First-principles data

WC run on SrRhSn intermetallic (space group P4/nmm, tetragonal), (1 0 0)-oriented surface, 13.4 Å slab finished: electron work function = 3.1 eV
optB86b-vdW run on Ta6RhPt5 intermetallic (space group Immm, orthorhombic), (0 0 1)-oriented surface, 17.8 Å slab finished: electron work function = 4.7 eV
SOGGA run on MgAgCu2, (100) film, about 10 Å thick ({110} on the underlying tetragonal axes), with Au for the outermost Ag finished: electron work function = 4.1 eV
GGA-PBEsol run on hafnium titanium vanadium nitride HfTi2V2N5 (space group I4/mmm, tetragonal), (1 1 0)-oriented surface, 6.3 Å slab finished: electron work function = 3.1 eV
GGA-PBEsol run on silver copper oxide AgCuO2 (space group P2_1/c, monoclinic), (0 1 0)-oriented surface, 9.8 Å slab finished: electron work function = 5.8 eV
GGA-PBEsol run on TaMo2C, (11-20) film, about 8 Å thick (on the ordered crystal's own axes) finished: electron work function = 4.0 eV
WC run on WNi2 (space group P6/mmm), (10-10) surface, 7.0 Å film finished: electron work function = 5.0 eV
HSE run on Nb4InB2P (space group P-6m2, hexagonal), (11-20)-oriented surface, 6.5 Å slab finished: electron work function = 3.7 eV
r²SCAN run on cerium ruthenium silicide CeRuSi3 (space group I4mm, tetragonal), (1 0 0)-oriented surface, 6.2 Å slab finished: electron work function = 4.1 eV
r²SCAN run on LaPtGa2 intermetallic (space group Cmcm, orthorhombic), (0 0 1)-oriented surface, 8.6 Å slab finished: electron work function = 3.9 eV
HSE run on Au8AgZn6, (0001) film, about 11 Å thick (on the ordered crystal's own axes), with Cu for the outermost Au (remark: doubtful: the k-mesh, or the interpolation on it, may be too coarse) finished: electron work function = 4.4 eV
r²SCAN+D3(BJ)-ATM run on TiV5 intermetallic (space group Cmmm, orthorhombic), (1 0 0)-oriented surface, 6.5 Å slab finished: electron work function = 4.9 eV
HSE run on BaGeAs, (11-20)-cut slab, thickness ≈ 9 Å, Sb substituted for the outermost As finished: electron work function = 3.3 eV
rev-vdW-DF2 run on HfZr2TiN4 (space group P3m1), (11-20) surface, 6.2 Å film finished: electron work function = 3.8 eV
r²SCAN+SOC run on lanthanum ruthenium iridium boride LaRuIrB2 (space group I-4m2, tetragonal), (1 0 0)-oriented surface, 7.8 Å slab finished: electron work function = 4.1 eV
HSE run on calcium zinc germanide Ca5Zn4Ge, (110)-cut slab, with a thickness of about 10 Å, orientation given in the ordered crystal's own axes finished: electron work function = 3.1 eV
LDA run on magnesium copper nickel germanide Mg2CuNiGe2, (010)-cut slab, ~12 Å slab cut parallel to {001} of the tetragonal parent structure, with Cd occupying the outermost Mg sites finished: electron work function = 4.3 eV
r²SCAN run on Pt4AgCu5 (space group P4/mmm), (101) surface, 5.4 Å film finished: electron work function = 4.9 eV
vdW-DF-C09 run on Y3IrAu2In3 intermetallic (space group P-62m, hexagonal), (10-10)-oriented surface, 13.2 Å slab finished: electron work function = 3.1 eV
HSE run on vanadium thallium fluoride VTlF2 (space group R-3m, rhombohedral), (11-20)-oriented surface, 9.8 Å slab finished: electron work function = 2.7 eV
r²SCAN+rVV10 run on titanium vanadium silicide TiVSi4 (space group C2/m, monoclinic), (0 0 1)-oriented surface, 14.2 Å slab finished: electron work function = 4.4 eV
r²SCAN run on NiCu2Al intermetallic (space group I-4m2, tetragonal), (1 0 0)-oriented surface, 5.4 Å slab finished: electron work function = 4.6 eV
vdW-DF-cx run on Y4Au3Zn intermetallic (space group P4/mmm, tetragonal), (1 1 0)-oriented surface, 12.6 Å slab finished: electron work function = 2.8 eV
HSE run on copper indium antimonide Cu2In2Sb (space group C2/m, monoclinic), (1 0 0)-oriented surface, 12.9 Å slab finished: electron work function = 4.1 eV
r²SCAN run on Ba3Al2Sn2 intermetallic (space group Immm, orthorhombic), (1 0 0)-oriented surface, 4.6 Å slab finished: electron work function = 2.4 eV
r²SCAN run on ZrNi2Sn intermetallic (space group P6_3/mmc, hexagonal), (10-10)-oriented surface, 11.0 Å slab finished: electron work function = 3.7 eV
r²SCAN+SOC run on ordered IrIn0.2Ga0.8 (space group P4/mmm, tetragonal), (1 1 0)-oriented surface, 8.5 Å slab finished: electron work function = 5.0 eV
GGA-PBEsol run on MoCo2 intermetallic (space group P6_3/mmc, hexagonal), (10-10)-oriented surface, 8.0 Å slab (remark: doubtful) finished: electron work function = 4.5 eV
r²SCAN+SOC run on Ca3Pd2Au intermetallic (space group P4/mmm, tetragonal), (1 1 0)-oriented surface, 4.9 Å slab finished: electron work function = 2.7 eV
GAM run on PdCo3SiGe3 (space group Cm, monoclinic), (0 1 0)-oriented surface, 8.9 Å slab finished: electron work function = 4.5 eV
r²SCAN+rVV10 run on Ni5Al intermetallic (space group P-62m, hexagonal), (10-10)-oriented surface, 7.4 Å slab finished: electron work function = 4.4 eV
r²SCAN+SOC run on Au2Ag3Zn6 intermetallic (space group C2/m, monoclinic), (1 0 0)-oriented surface, 6.2 Å slab (remark: doubtful) finished: electron work function = 4.3 eV